DFT results

Q: What does r2SCAN+rVV10 give for (001)-oriented polar orthorhombic Hf0.5Zr0.5O2 (space group Pca2_1) between short-circuited (111)-oriented molybdenum electrodes (8 cation planes thick, ordered alloy, bcc Mo strained to fit the film, abrupt single-domain model, polarization counted from cubic fluorite, at the interface that the polarization points away from) (remark: not checked against measurements; the electrode is strained by up to 6.3%; an electrode reconstructed)?
A: The distance from the film's outermost cations to the electrode's first plane is 2.92 Å, the buckling of the electrode's first plane is 0.11 Å, the Bader charge of the nearer half of the electrode is 2.97 e/nm², the mean Bader charge of the film's outermost O is -1.26 e and the greatest height of the film's O beyond its outermost cations is 1.74 Å.

Q: What does r2SCAN+rVV10 give for a shorted thin-film capacitor of wurtzite-structured Al0.67Sc0.33N(0001) with Ti-terminated TiN(111) as top and bottom electrodes (8 cation planes thick, ordered alloy with zigzag chains of the rarer cation, at +1% biaxial strain, rock-salt TiN strained to fit the film, abrupt single-domain model, at the interface that the polarization points away from) (remark: not checked against measurements)?
A: The distance from the film's outermost cations to the electrode's first plane is 2.44 Å, the buckling of the electrode's first plane is 0.09 Å, the Bader charge of the nearer half of the electrode is 5.78 e/nm², the mean Bader charge of the film's outermost N is -2.18 e and the greatest height of the film's N beyond its outermost cations is 0.84 Å.

Q: What does r2SCAN+rVV10 give for (001)-oriented polar orthorhombic HfO2 (space group Pca2_1) between short-circuited (110)-oriented niobium electrodes (8 cation planes thick, bcc Nb strained to fit the film, abrupt single-domain model, polarization counted from cubic fluorite, at the interface that the polarization points away from) (remark: not checked against measurements)?
A: The distance from the film's outermost cations to the electrode's first plane is 2.92 Å, the buckling of the electrode's first plane is 0.29 Å, the Bader charge of the nearer half of the electrode is 4.81 e/nm², the mean Bader charge of the film's outermost O is -1.34 e and the greatest height of the film's O beyond its outermost cations is 1.70 Å.

Q: What does r2SCAN+rVV10 give for a T-phase (P4mm) PbTiO3 (001) layer between two grounded Pt (001) contacts (17 cation planes thick, ending in TiO2, at -1% biaxial strain, fcc Pt strained to fit the film, abrupt single-domain model, at the interface that the polarization points away from) (remark: not checked against measurements)?
A: The distance from the film's outermost cations to the electrode's first plane is 2.41 Å, the buckling of the electrode's first plane is 0.00 Å, the Bader charge of the nearer half of the electrode is 1.93 e/nm², the mean Bader charge of the film's outermost O is -1.08 e and the greatest height of the film's O beyond its outermost cations is 0.35 Å.

Q: What does r2SCAN+rVV10 give for a T-phase (P4mm) BaTiO3 (001) layer between two grounded Pt (001) contacts (16 cation planes thick, ending in TiO2 below and BaO above, fcc Pt strained to fit the film, abrupt single-domain model, polarized toward the top interface, at the interface that the polarization points toward) (remark: not checked against measurements)?
A: The distance from the film's outermost cations to the electrode's first plane is 3.14 Å, the buckling of the electrode's first plane is 0.06 Å, the Bader charge of the nearer half of the electrode is -1.78 e/nm², the mean Bader charge of the film's outermost O is -1.22 e and the greatest height of the film's O beyond its outermost cations is -0.19 Å.

Task: estimate the r2SCAN+rVV10 result for a shorted capacitor of tetragonal (P4mm) BaTiO3 (001) between TiC(001) electrodes (17 cation planes thick, ending in BaO, rock-salt TiC strained to fit the film, abrupt single-domain model, at the interface that the polarization points toward) (remark: not checked against measurements; the electrode is strained by up to 8.2%).
Answer: distance from the film's outermost cations to the electrode's first plane 2.91 Å, buckling of the electrode's first plane 0.32 Å, Bader charge of the nearer half of the electrode -1.51 e/nm², mean Bader charge of the film's outermost O -1.24 e and greatest height of the film's O beyond its outermost cations -0.13 Å

Q: What does r2SCAN+rVV10 give for polar o-phase (Pca21) ZrO2(001) with IrAl(110) top and bottom contacts shorted together (8 cation planes thick, CsCl-type IrAl strained to fit the film, abrupt single-domain model, polarization counted from cubic fluorite, at the interface that the polarization points toward) (remark: not checked against measurements)?
A: The distance from the film's outermost cations to the electrode's first plane is 2.55 Å, the buckling of the electrode's first plane is 0.51 Å, the Bader charge of the nearer half of the electrode is -0.88 e/nm², the mean Bader charge of the film's outermost O is -1.34 e and the greatest height of the film's O beyond its outermost cations is 0.64 Å.

Q: What does r2SCAN+rVV10 give for a polar orthorhombic Hf0.5Zr0.5O2(001) thin film (space group Pca2_1) with silicon-terminated CoSi2(001) top and bottom electrodes shorted together (10 cation planes thick, ordered alloy, fluorite-type CoSi2 strained to fit the film, abrupt single-domain model, polarization counted from cubic fluorite, at the interface that the polarization points toward) (remark: not checked against measurements; the electrode is strained by up to 5.1%)?
A: The distance from the film's outermost cations to the electrode's first plane is 2.31 Å, the buckling of the electrode's first plane is 0.07 Å, the Bader charge of the nearer half of the electrode is 1.62 e/nm², the mean Bader charge of the film's outermost O is -1.49 e and the greatest height of the film's O beyond its outermost cations is 0.62 Å.

Q: What does r2SCAN+rVV10 give for a polar o-phase (Pca21) Hf0.5Zr0.5O2 (001) layer between two grounded Cu (001) contacts (8 cation planes thick, ordered alloy, fcc Cu strained to fit the film, abrupt single-domain model, polarization counted from cubic fluorite, at the interface that the polarization points toward) (remark: not checked against measurements)?
A: The distance from the film's outermost cations to the electrode's first plane is 2.39 Å, the buckling of the electrode's first plane is 0.04 Å, the Bader charge of the nearer half of the electrode is -1.28 e/nm², the mean Bader charge of the film's outermost O is -1.27 e and the greatest height of the film's O beyond its outermost cations is 0.36 Å.

Q: What does r2SCAN+rVV10 give for the Pt(111)/wz-Al0.67Sc0.33N(0001)/Pt(111) heterostructure under short-circuit conditions (8 cation planes thick, ordered alloy with zigzag chains of the rarer cation, fcc Pt strained to fit the film, abrupt single-domain model, with Mg in place of all the outermost cations at its top interface, polarized away from the top interface, at the interface that the polarization points toward) (remark: not checked against measurements)?
A: The distance from the film's outermost cations to the electrode's first plane is 2.40 Å, the buckling of the electrode's first plane is 0.11 Å, the Bader charge of the nearer half of the electrode is -5.28 e/nm², the mean Bader charge of the film's outermost N is -2.19 e and the greatest height of the film's N beyond its outermost cations is -0.42 Å.

Q: What does r2SCAN+rVV10 give for a shorted capacitor of polar (Pca21) Hf0.5Zr0.5O2 (001) between W(110) electrodes (8 cation planes thick, ordered alloy, bcc W strained to fit the film, abrupt single-domain model, polarization counted from cubic fluorite, with 1 O removed for each outermost cation at its top interface, polarized away from the top interface, at the interface that the polarization points away from) (remark: not checked against measurements)?
A: The distance from the film's outermost cations to the electrode's first plane is 2.60 Å, the buckling of the electrode's first plane is 0.15 Å and the Bader charge of the nearer half of the electrode is -3.76 e/nm².

Task: estimate the r2SCAN+rVV10 result for a T-phase (P4mm) BaTiO3 (001) layer between two grounded Al (001) contacts (17 cation planes thick, ending in BaO, fcc Al strained to fit the film, abrupt single-domain model, at the interface that the polarization points toward) (remark: not checked against measurements; an electrode reconstructed).
Answer: distance from the film's outermost cations to the electrode's first plane 2.82 Å, buckling of the electrode's first plane 1.01 Å, Bader charge of the nearer half of the electrode 3.35 e/nm², mean Bader charge of the film's outermost O -1.58 e and greatest height of the film's O beyond its outermost cations 0.53 Å

Task: estimate the r2SCAN+rVV10 result for a shorted capacitor of wurtzite Al0.67Sc0.33N (0001) between Re(0001) electrodes (8 cation planes thick, ordered alloy with zigzag chains of the rarer cation, hcp Re strained to fit the film, abrupt single-domain model, at the interface that the polarization points away from) (remark: not checked against measurements).
Answer: distance from the film's outermost cations to the electrode's first plane 2.50 Å, buckling of the electrode's first plane 0.23 Å, Bader charge of the nearer half of the electrode 2.69 e/nm², mean Bader charge of the film's outermost N -1.96 e and greatest height of the film's N beyond its outermost cations 0.85 Å

Task: estimate the r2SCAN+rVV10 result for a short-circuited metal-ferroelectric-metal capacitor of P4mm PbTiO3(001) with SrO-terminated SrRuO3(001) as the metal (17 cation planes thick, ending in TiO2, at -2% biaxial strain, cubic perovskite SrRuO3 strained to fit the film, abrupt single-domain model, at the interface that the polarization points toward) (remark: not checked against measurements).
Answer: distance from the film's outermost cations to the electrode's first plane 1.95 Å, buckling of the electrode's first plane 0.29 Å, Bader charge of the nearer half of the electrode -0.15 e/nm², mean Bader charge of the film's outermost O -1.28 e and greatest height of the film's O beyond its outermost cations -0.24 Å

Task: estimate the r2SCAN+rVV10 result for a shorted ferroelectric capacitor with P4mm BaTiO3(001) meeting the terminal Rh plane of RhAl(001) at both interfaces (16 cation planes thick, ending in TiO2 below and BaO above, CsCl-type RhAl strained to fit the film, abrupt single-domain model, polarized toward the top interface, reached by spontaneous reversal from the opposite polarity, at the interface that the polarization points away from) (remark: not checked against measurements; the electrode is strained by up to 5.7%).
Answer: distance from the film's outermost cations to the electrode's first plane 2.19 Å, buckling of the electrode's first plane 0.01 Å, Bader charge of the nearer half of the electrode 1.69 e/nm², mean Bader charge of the film's outermost O -1.19 e and greatest height of the film's O beyond its outermost cations 0.11 Å

Q: What does r2SCAN+rVV10 give for (001)-oriented polar orthorhombic HfO2 (space group Pca2_1) between short-circuited (110)-oriented tungsten electrodes (6 cation planes thick, bcc W strained to fit the film, abrupt single-domain model, polarization counted from cubic fluorite, at the interface that the polarization points toward) (remark: not checked against measurements)?
A: The distance from the film's outermost cations to the electrode's first plane is 2.55 Å, the buckling of the electrode's first plane is 0.37 Å, the Bader charge of the nearer half of the electrode is -0.15 e/nm², the mean Bader charge of the film's outermost O is -1.26 e and the greatest height of the film's O beyond its outermost cations is 0.86 Å.

Q: What does r2SCAN+rVV10 give for a shorted capacitor of polar (Pca21) Hf0.5Zr0.5O2 (001) on W(110) and under Mo(110) (8 cation planes thick, ordered alloy, bcc W and bcc Mo strained to fit the film, abrupt single-domain model, polarization counted from cubic fluorite, polarized toward the top interface, at the interface that the polarization points away from) (remark: not checked against measurements)?
A: The distance from the film's outermost cations to the electrode's first plane is 2.79 Å, the buckling of the electrode's first plane is 0.23 Å, the Bader charge of the nearer half of the electrode is 3.16 e/nm², the mean Bader charge of the film's outermost O is -1.26 e and the greatest height of the film's O beyond its outermost cations is 1.47 Å.

Task: estimate the r2SCAN+rVV10 result for a shorted ferroelectric capacitor with P4mm KNbO3(001) meeting the terminal Rh plane of RhAl(001) at both interfaces (17 cation planes thick, ending in KO, CsCl-type RhAl strained to fit the film, abrupt single-domain model, at the interface that the polarization points away from) (remark: not checked against measurements; the electrode is strained by up to 5.6%).
Answer: distance from the film's outermost cations to the electrode's first plane 2.49 Å, buckling of the electrode's first plane 0.23 Å, Bader charge of the nearer half of the electrode 1.73 e/nm², mean Bader charge of the film's outermost O -1.12 e and greatest height of the film's O beyond its outermost cations 0.37 Å

Q: What does r2SCAN+rVV10 give for the Pt(111)/wz-AlN(0001)/Pt(111) heterostructure under short-circuit conditions (10 cation planes thick, fcc Pt strained to fit the film, abrupt single-domain model, at the interface that the polarization points toward) (remark: not checked against measurements; an electrode reconstructed)?
A: The distance from the film's outermost cations to the electrode's first plane is 2.37 Å, the buckling of the electrode's first plane is 0.13 Å, the Bader charge of the nearer half of the electrode is -6.86 e/nm², the mean Bader charge of the film's outermost N is -2.35 e and the greatest height of the film's N beyond its outermost cations is -0.60 Å.

Task: estimate the r2SCAN+rVV10 result for a shorted thin-film capacitor of wurtzite-structured ZnO(0001) with Nb-terminated NbN(111) as top and bottom electrodes (8 cation planes thick, rock-salt NbN strained to fit the film, single domain, at the interface that the polarization points toward) (remark: not checked against measurements; an interface reacted; the film reconstructed here).
Answer: distance from the film's outermost cations to the electrode's first plane 3.14 Å, buckling of the electrode's first plane 0.00 Å, Bader charge of the nearer half of the electrode 11.13 e/nm², mean Bader charge of the film's outermost O -1.33 e and greatest height of the film's O beyond its outermost cations 1.99 Å

Task: estimate the r2SCAN+rVV10 result for the Al(111)/wz-Zn0.67Mg0.33O(0001)/Al(111) heterostructure under short-circuit conditions (8 cation planes thick, ordered alloy with zigzag chains of the rarer cation, fcc Al strained to fit the film, single domain, at the interface that the polarization points toward) (remark: not checked against measurements; an electrode reconstructed; an interface reacted).
Answer: distance from the film's outermost cations to the electrode's first plane 2.79 Å, buckling of the electrode's first plane 0.56 Å, Bader charge of the nearer half of the electrode 11.81 e/nm², mean Bader charge of the film's outermost O -1.68 e and greatest height of the film's O beyond its outermost cations 2.02 Å

Q: What does r2SCAN+rVV10 give for (001)-oriented polar orthorhombic Hf0.5Zr0.5O2 (space group Pca2_1) between short-circuited titanium-terminated TiN(111) electrodes (8 cation planes thick, ordered alloy, rock-salt TiN strained to fit the film, abrupt single-domain model, polarization counted from cubic fluorite, with 1/2 O removed for each outermost cation at its top interface, polarized away from the top interface, at the interface that the polarization points away from) (remark: not checked against measurements; the film became distorted at an interface)?
A: The distance from the film's outermost cations to the electrode's first plane is 2.70 Å, the buckling of the electrode's first plane is 0.10 Å, the Bader charge of the nearer half of the electrode is 3.15 e/nm², the mean Bader charge of the film's outermost O is -1.44 e and the greatest height of the film's O beyond its outermost cations is 1.46 Å.

Task: estimate the r2SCAN+rVV10 result for a shorted capacitor of wurtzite AlN (0001) between VN(001) electrodes (8 cation planes thick, rock-salt VN strained to fit the film, abrupt single-domain model, at the interface that the polarization points toward) (remark: not checked against measurements; the electrode is strained by up to 7.3%; an electrode reconstructed).
Answer: distance from the film's outermost cations to the electrode's first plane 2.36 Å, buckling of the electrode's first plane 1.18 Å, Bader charge of the nearer half of the electrode -2.19 e/nm², mean Bader charge of the film's outermost N -2.39 e and greatest height of the film's N beyond its outermost cations -0.50 Å

Task: estimate the r2SCAN+rVV10 result for a TiN(001)/P4mm-PbTiO3(001)/TiN(001) capacitor under short-circuit boundary conditions (16 cation planes thick, ending in TiO2 below and PbO above, rock-salt TiN strained to fit the film, abrupt single-domain model, polarized toward the top interface, at the interface that the polarization points toward) (remark: not checked against measurements; the electrode is strained by up to 8.1%).
Answer: distance from the film's outermost cations to the electrode's first plane 2.74 Å, buckling of the electrode's first plane 0.38 Å, Bader charge of the nearer half of the electrode -0.78 e/nm², mean Bader charge of the film's outermost O -1.20 e and greatest height of the film's O beyond its outermost cations -0.19 Å